Calculated properties

According to DD-RSH-CAM with spin-orbit coupling, Cd2HgF6 in P-6, #174 has a calculated band-gap energy of 6.14 eV.
At the r2SCANh level, Zn12PbSn5Si6P24 in C2 shows a calculated band-gap energy of 1.72 eV.
According to evGW0, RuMg4Br4Cl6 in C2/m, #12 has a calculated band-gap energy of 3.66 eV.
According to r2SCAN+rVV10, HfTi2O6 in Fddd has a calculated band-gap energy of 2.86 eV.